Q: What does r²SCAN give for Sr3SiP4 [Pnma] (at 300 K)?
A: The percentage ratio of third-order to harmonic forces under classical thermal sampling is 20, the four-phonon scattering as a percentage of all scattering of heat-carrying phonons is 5 and the percentage of κ_lat carried by phonon coherences is 10.

Task: estimate the r2SCAN+rVV10 result for indium monoselenide [No. 12] (temp. 600 K).
Answer: percentage ratio of third-order to harmonic forces under classical thermal sampling 27, four-phonon scattering as a percentage of all scattering of heat-carrying phonons 23 and percentage of κ_lat carried by phonon coherences 6

Task: estimate the r2SCAN+rVV10 result for CsAs4O6I [No. 191] (temp. 300 K).
Answer: percentage ratio of third-order to harmonic forces under classical thermal sampling 15, four-phonon scattering as a percentage of all scattering of heat-carrying phonons 12 and percentage of κ_lat carried by phonon coherences 3

Q: What does r²SCAN give for Mg3BeAl8O16 [P63mc] (at 600 K)?
A: The percentage ratio of third-order to harmonic forces under classical thermal sampling is 16, the four-phonon scattering as a percentage of all scattering of heat-carrying phonons is 4 and the percentage of κ_lat carried by phonon coherences is 14.

Task: estimate the r²SCAN result for SnIn3O6 [No. 148] (temp. 300 K).
Answer: percentage ratio of third-order to harmonic forces under classical thermal sampling 20, four-phonon scattering as a percentage of all scattering of heat-carrying phonons 5 and percentage of κ_lat carried by phonon coherences 10

Task: estimate the r²SCAN result for beryllium sulphide [No. 160] (temp. 300 K).
Answer: percentage ratio of third-order to harmonic forces under classical thermal sampling 15, four-phonon scattering as a percentage of all scattering of heat-carrying phonons 5 and percentage of κ_lat carried by phonon coherences 2

Q: What does r2SCAN+rVV10 give for BaCaTe2 [R-3m] (at 300 K)?
A: The percentage ratio of third-order to harmonic forces under classical thermal sampling is 20, the four-phonon scattering as a percentage of all scattering of heat-carrying phonons is 11 and the percentage of κ_lat carried by phonon coherences is 2.

Task: estimate the r2SCAN+U result for NbMnBa2O6 [No. 139] (temp. 600 K).
Answer: percentage ratio of third-order to harmonic forces under classical thermal sampling 21, four-phonon scattering as a percentage of all scattering of heat-carrying phonons 14 and percentage of κ_lat carried by phonon coherences 16

Q: What does r²SCAN give for CuPt-ordered Ga0.5Al0.5As (temp. 300 K)?
A: The percentage ratio of third-order to harmonic forces under classical thermal sampling is 16, the four-phonon scattering as a percentage of all scattering of heat-carrying phonons is 10 and the percentage of κ_lat carried by phonon coherences is 0.00.

Task: estimate the r²SCAN result for Sn2Mg6Ge [No. 71] (temp. 300 K).
Answer: percentage ratio of third-order to harmonic forces under classical thermal sampling 21, four-phonon scattering as a percentage of all scattering of heat-carrying phonons 5 and percentage of κ_lat carried by phonon coherences 4

Q: What does r2SCAN+rVV10 give for ZrMgBa2S5 [No. 36] (temp. 300 K)?
A: The percentage ratio of third-order to harmonic forces under classical thermal sampling is 20, the four-phonon scattering as a percentage of all scattering of heat-carrying phonons is 8 and the percentage of κ_lat carried by phonon coherences is 13.

Q: What does r2SCAN+rVV10 give for InTeO3F [No. 14] (temp. 300 K)?
A: The percentage ratio of third-order to harmonic forces under classical thermal sampling is 15, the four-phonon scattering as a percentage of all scattering of heat-carrying phonons is 7 and the percentage of κ_lat carried by phonon coherences is 9.

Task: estimate the r²SCAN result for Cr2AgYO8 [No. 119] (temp. 300 K).
Answer: percentage ratio of third-order to harmonic forces under classical thermal sampling 15, four-phonon scattering as a percentage of all scattering of heat-carrying phonons 23 and percentage of κ_lat carried by phonon coherences 18

Task: estimate the r2SCAN+rVV10 result for lanthanum diarsenide [No. 14] (temp. 600 K).
Answer: percentage ratio of third-order to harmonic forces under classical thermal sampling 27, four-phonon scattering as a percentage of all scattering of heat-carrying phonons 8 and percentage of κ_lat carried by phonon coherences 7

Task: estimate the r²SCAN result for D022 Pd3V [No. 139] (temp. 600 K).
Answer: percentage ratio of third-order to harmonic forces under classical thermal sampling 23, four-phonon scattering as a percentage of all scattering of heat-carrying phonons 13 and percentage of κ_lat carried by phonon coherences 7

Q: What does r²SCAN give for TiSnP2O8 [No. 11] (temp. 300 K)?
A: The percentage ratio of third-order to harmonic forces under classical thermal sampling is 13, the four-phonon scattering as a percentage of all scattering of heat-carrying phonons is 16 and the percentage of κ_lat carried by phonon coherences is 12.

Q: What does r2SCAN+U give for In2AlVO6 [R3] (at 600 K)?
A: The percentage ratio of third-order to harmonic forces under classical thermal sampling is 20, the four-phonon scattering as a percentage of all scattering of heat-carrying phonons is 7 and the percentage of κ_lat carried by phonon coherences is 16.

Task: estimate the r²SCAN result for MgTeO4 [No. 13] (temp. 300 K).
Answer: percentage ratio of third-order to harmonic forces under classical thermal sampling 13, four-phonon scattering as a percentage of all scattering of heat-carrying phonons 3 and percentage of κ_lat carried by phonon coherences 2

Task: estimate the r2SCAN+rVV10 result for MgBa2S3 [No. 62] (temp. 600 K).
Answer: percentage ratio of third-order to harmonic forces under classical thermal sampling 27, four-phonon scattering as a percentage of all scattering of heat-carrying phonons 9 and percentage of κ_lat carried by phonon coherences 15

Task: estimate the r2SCAN+rVV10 result for La2NI3 [C2/m] (at 600 K).
Answer: percentage ratio of third-order to harmonic forces under classical thermal sampling 23, four-phonon scattering as a percentage of all scattering of heat-carrying phonons 11 and percentage of κ_lat carried by phonon coherences 19

Task: estimate the r2SCAN+rVV10 result for PtBa2Se [No. 166] (temp. 300 K).
Answer: percentage ratio of third-order to harmonic forces under classical thermal sampling 21, four-phonon scattering as a percentage of all scattering of heat-carrying phonons 10 and percentage of κ_lat carried by phonon coherences 2

Q: What does r2SCAN+rVV10 give for Zn2In2S5 [P63mc] (at 600 K)?
A: The percentage ratio of third-order to harmonic forces under classical thermal sampling is 28, the four-phonon scattering as a percentage of all scattering of heat-carrying phonons is 16 and the percentage of κ_lat carried by phonon coherences is 12.

Task: estimate the r²SCAN result for ordered NiGe0.75Si0.25 [No. 11] (temp. 300 K).
Answer: percentage ratio of third-order to harmonic forces under classical thermal sampling 20, four-phonon scattering as a percentage of all scattering of heat-carrying phonons 4 and percentage of κ_lat carried by phonon coherences 5

Task: estimate the r2SCAN+U result for Co10Ge3O16 [No. 166] (temp. 600 K).
Answer: percentage ratio of third-order to harmonic forces under classical thermal sampling 23, four-phonon scattering as a percentage of all scattering of heat-carrying phonons 9 and percentage of κ_lat carried by phonon coherences 19

Task: estimate the r²SCAN result for HfO2 [P42/nmc] (at 300 K).
Answer: percentage ratio of third-order to harmonic forces under classical thermal sampling 12, four-phonon scattering as a percentage of all scattering of heat-carrying phonons 17 and percentage of κ_lat carried by phonon coherences 12

Q: What does r²SCAN give for GaCa3N3 [No. 63] (temp. 600 K)?
A: The percentage ratio of third-order to harmonic forces under classical thermal sampling is 23, the four-phonon scattering as a percentage of all scattering of heat-carrying phonons is 13 and the percentage of κ_lat carried by phonon coherences is 19.

Task: estimate the r²SCAN result for Sn2K2Si2O7 [No. 164] (temp. 600 K).
Answer: percentage ratio of third-order to harmonic forces under classical thermal sampling 22, four-phonon scattering as a percentage of all scattering of heat-carrying phonons 22 and percentage of κ_lat carried by phonon coherences 18

Q: What does r²SCAN give for CaGaB3O7 [Cmme] (at 600 K)?
A: The percentage ratio of third-order to harmonic forces under classical thermal sampling is 15, the four-phonon scattering as a percentage of all scattering of heat-carrying phonons is 19 and the percentage of κ_lat carried by phonon coherences is 26.

Q: What does r2SCAN+U give for FePdPt2O6 [Cmmm] (at 300 K)?
A: The percentage ratio of third-order to harmonic forces under classical thermal sampling is 12, the four-phonon scattering as a percentage of all scattering of heat-carrying phonons is 6 and the percentage of κ_lat carried by phonon coherences is 0.00.

Task: estimate the r2SCAN+rVV10 result for BiBa4SbO [No. 107] (temp. 300 K).
Answer: percentage ratio of third-order to harmonic forces under classical thermal sampling 19, four-phonon scattering as a percentage of all scattering of heat-carrying phonons 10 and percentage of κ_lat carried by phonon coherences 7

Task: estimate the r²SCAN result for Ba3NaSbO6 [No. 167] (temp. 300 K).
Answer: percentage ratio of third-order to harmonic forces under classical thermal sampling 17, four-phonon scattering as a percentage of all scattering of heat-carrying phonons 6 and percentage of κ_lat carried by phonon coherences 7

Task: estimate the r²SCAN result for IrPTe [No. 14] (temp. 300 K).
Answer: percentage ratio of third-order to harmonic forces under classical thermal sampling 11, four-phonon scattering as a percentage of all scattering of heat-carrying phonons 6 and percentage of κ_lat carried by phonon coherences 0.00